First-principles data

- a single W adatom on Ag(110): r2SCAN+rVV10 (remark: this method missed its lab check on metal adatoms; one such structure, met by chance) ΔE_ads relative to the free atom, after incorporation into or rearrangement of the surface -3.728 eV
- single adatom of W on Al(111) with one quarter of its top-layer sites taken by Cu: r2SCAN+rVV10 (remark: this method missed its lab check on metal adatoms; the added element's arrangement is assumed; one such structure, met by chance) ΔE_ads relative to the free atom, after incorporation into or rearrangement of the surface -7.392 eV
- isolated Zr adatom at the B-type step (triangular microfacet) on Au(111): r2SCAN+rVV10 (remark: this method missed its lab check on metal adatoms; one such structure, met by chance) ΔE_ads relative to the free atom, after incorporation into or rearrangement of the surface -7.714 eV